HSE gives SnPd2Zr (P63/mmc, #194) an E_form of -0.87 eV per atom.
GAM gives AlGa5InSb7 (R3m, #160) an E_form of -0.07 eV per atom.
GGA-PBEsol predicts that IrAgS2 (R-3m, #166) has an E_form of -0.32 eV per atom.
HSE gives Al3CoSc3Ge2 (P-62m, #189) an E_form of -0.76 eV per atom.
GGA-PBEsol predicts that AgHgSc2Au4Si4 (Imm2) has an E_form of -0.39 eV per atom.
rVV10 gives Ir4YSr (F-43m, #216) an E_form of -0.57 eV per atom.
DFT-LDA gives Hg3MgSe2Te2 (Cmm2, #35) an E_form of -0.37 eV per atom.
mBEEF gives AsPTe3 (Cm, #8) (remark: doubtful: it includes the strain energy of another functional's geometry) an E_form of 0.13 eV per atom.
PET-MAD-S 1.6 (machine-learned potential) gives InLaSi (Pmmm, #47) an E_form of -0.61 eV per atom.
PET-OMat-S (machine-learned potential) gives B7NSb6 (I-4m2, #119) an E_form of 0.57 eV per atom.
HSE predicts that K2NaLiTeSe (I212121) has an E_form of -1.18 eV per atom.
GGA-PBEsol predicts that RuAs4 (P-1) has an E_form of -0.19 eV per atom.
r2SCAN+SOC gives Zn2Au3 (I4/mmm, #139) (remark: doubtful: it includes the strain energy of another functional's geometry) an E_form of -0.19 eV per atom.
revTPSS gives Ba2SrV2O8 (R-3m) an E_form of -2.83 eV per atom.
AM05 predicts that AlGaPd2Zn4 (P-6m2, #187) (remark: doubtful: it includes the strain energy of another functional's geometry) has an E_form of -0.32 eV per atom.
GGA-PBEsol predicts that PdVSi2 (P4/mmm, #123) has an E_form of -0.37 eV per atom.
mBEEF predicts that Sc3LuO6 (R3, #146) has an E_form of -3.81 eV per atom.
GGA-PBEsol predicts that Eu2SeTe (Pmmn, #59) has an E_form of -1.88 eV per atom.
MACE-MPA-0 (machine-learned potential) predicts that WVCN (Pm, #6) has an E_form of -0.39 eV per atom.
SevenNet-l3i5 (machine-learned potential) gives Ag4LiBr5 (I4/m, #87) an E_form of -0.63 eV per atom.
GGA-PBEsol gives GaAl2Cd3Sb3Te3 (Cm, #8) an E_form of -0.23 eV per atom.
optB86b-vdW predicts that Ti3Pd2Zn (P4mm) (remark: doubtful: it includes the strain energy of another functional's geometry) has an E_form of -0.44 eV per atom.
MS1 gives GaIr2Zr (I4/mmm, #139) an E_form of -0.78 eV per atom.
r²SCAN predicts that Pt5Pd (C2/m, #12) has an E_form of -0.02 eV per atom.
PET-MAD-S 1.6 (machine-learned potential) gives PdMg5 (P-62m, #189) an E_form of -0.20 eV per atom.
r2SCAN+SOC predicts that ScSrBa2 (P4mm, #99) has an E_form of 0.24 eV per atom.
GGA-PBEsol gives Zn2CuAl3 (P-3m1) an E_form of 0.07 eV per atom.
r2SCAN+D3(BJ)+SOC predicts that ZnAgLi2Ba (I4mm, #107) has an E_form of -0.11 eV per atom.
In the lab, BaSO4 (barite, Pnma) shows a formation enthalpy of -1465 kJ/mol (298 K). DFT-LDA gives barium sulfate (Cmcm, #63) (remark: doubtful: it includes the strain energy of another functional's geometry) an E_form of -2.60 eV per atom.
r²SCAN gives Cd3Mg2SSe4 (R3m) an E_form of -1.05 eV per atom.
GGA-PBEsol predicts that IrRuMoMg (F-43m, #216) has an E_form of -0.05 eV per atom.
r2SCAN+SOC gives InAlNa4I6 (C2/m, #12) an E_form of -1.14 eV per atom.